{"formula": "AlN", "case": "substitutional Ca on the Al site adjacent to substitutional Hf on the Al site, charge -1, spin 1/2, about C1 symmetry, nucleus: Al with 4 N at 1.80 to 1.91 Å, 5.44 Å from the atom with the most spin", "xc": "r²SCAN on HSE06 geometries", "²⁷Al nuclear quadrupole coupling constant (NQCC) [MHz]": -6.00, "atomic spin population (Voronoi partitioning) [electrons]": 0.007}
{"formula": "alpha-Al2O3", "case": "substitutional F on the O site adjacent to substitutional Y on the Al site, charge 0, spin 1/2, about C1 symmetry, nucleus: Al with 5 O at 1.78 to 2.11 Å, 2.73 Å from the atom with the most spin", "xc": "HSE06", "remark": "this charge is never the stable one", "²⁷Al nuclear quadrupole coupling constant (NQCC) [MHz]": -13.1, "nuclear quadrupole coupling asymmetry η": 0.45, "atomic spin population (Voronoi partitioning) [electrons]": 0.300, "net s-electron spin within the atom's projector augmented-wave sphere [electrons]": 0.076, "p-orbital spin population in the atom's PAW sphere [electrons]": 0.076, "integrated d spin density inside the atomic PAW sphere [electrons]": 0.022}